Task: estimate the r2SCAN+rVV10 with HSE06 band edges result for cubic K2O (111) with a hexagonal C (0001) overlayer (remark: this method failed a lab check: a barrier's change between two metals on one substrate).
Answer: Φ_Bn 2.52 eV and Φ_Bp 0.692 eV

Q: What does r2SCAN+rVV10 with HSE06 band edges give for cubic Li3Sb (111) with a hexagonal Ti (0001) overlayer (remark: this method failed a lab check: a barrier's change between two metals on one substrate)?
A: The Φ_Bn is 0.153 eV and the Φ_Bp is 0.875 eV.

Task: estimate the r2SCAN+rVV10 with HSE06 band edges result for Pnnm PtGe2(101) on Fd-3m C(111) (remark: this method failed a lab check: a barrier's change between two metals on one substrate).
Answer: Φ_Bn 4.31 eV and Φ_Bp 0.993 eV

Q: What does r2SCAN+rVV10 with HSE06 band edges give for P4/mbm Mo3B2(110) on Fm-3m SrCl2(111) (remark: this method failed a lab check: a barrier's change between two metals on one substrate)?
A: The Φ_Bn is 2.40 eV and the Φ_Bp is 4.25 eV.

Task: estimate the r2SCAN+rVV10 with HSE06 band edges result for 1L-GeS on a NbN (100) electrode (remark: the sheet didn't stay whole; this method failed a lab check: a barrier's change between two contacts, against spectra).
Answer: Φ_Bn 0.629 eV and Φ_Bp 1.77 eV

Task: estimate the r2SCAN+rVV10 with HSE06 band edges result for a Pt (111)/La2O3 (0001) stack.
Answer: Φ_Bn 3.32 eV

Q: What does r2SCAN+rVV10 with HSE06 band edges give for hexagonal BeO (11-20) with a fluorite-type DyH2 (111) overlayer (remark: this method failed a lab check: a barrier's change between two metals on one substrate; 4f levels left out)?
A: The Φ_Bn is 4.25 eV and the Φ_Bp is 5.35 eV.

Task: estimate the r2SCAN with HSE06 band edges result for HfN on a Si (001) substrate (remark: this method failed a lab check: a barrier's change between two nitrides or other such compounds on Si or Ge).
Answer: Φ_Bn 0.317 eV and Φ_Bp 0.802 eV

Q: What does r2SCAN+rVV10 with HSE06 band edges give for P63/mmc Nb2AlC(0001) on R-3 ZnSnF6(01-12) (remark: this method failed a lab check: a barrier's change between two metals on one substrate)?
A: The Φ_Bn is 0.333 eV and the Φ_Bp is 5.99 eV.

Q: What does r2SCAN+rVV10 with HSE06 band edges give for cubic ZnS (110) with an AlB2-type YSi2 (10-10) overlayer (remark: this method failed a lab check: a barrier's change between two metals on one substrate)?
A: The Φ_Bn is 1.68 eV and the Φ_Bp is 1.72 eV.

Q: What does r2SCAN+rVV10 with HSE06 band edges give for P63/mmc Ti(0001) on Fm-3m CaF2(111) (remark: this method failed a lab check: a barrier's change between two metals on one substrate)?
A: The Φ_Bn is 2.14 eV and the Φ_Bp is 7.36 eV.

Task: estimate the r2SCAN+rVV10 with HSE06 band edges result for Fm-3m Au(100) on F-43m GaN(110), fit 2 (remark: this method failed a lab check: a barrier's change between two metals on one substrate).
Answer: Φ_Bn 1.13 eV and Φ_Bp 1.87 eV
When Au on GaN is measured, the Schottky barrier for electrons is 0.84 eV (n-type, I-V) and the Schottky barrier for holes is 2.38 eV (p-type).

Task: estimate the r2SCAN+rVV10 with HSE06 band edges result for cubic ZnS (110) with a MAX-phase Ti2GaN (0001) overlayer (remark: this method failed a lab check: a barrier's change between two metals on one substrate).
Answer: Φ_Bn 0.662 eV and Φ_Bp 2.74 eV

Q: What does r2SCAN+rVV10 with HSE06 band edges give for tetragonal ZrO2 (001) with a hcp Os (10-11) overlayer, fit 2 (remark: this method failed a lab check: a barrier's change between two metals on one substrate)?
A: The Φ_Bn is 1.72 eV and the Φ_Bp is 3.97 eV.

Q: What does r2SCAN with HSE06 band edges give for Sn on an InGaAs2 (001) substrate (remark: this method failed a lab check: a barrier's change between two contacts on one III–V crystal; this method failed a lab check: a barrier's change between two nitrides or other such compounds on Si or Ge)?
A: The Φ_Bn is 0.00956 eV and the Φ_Bp is 0.509 eV.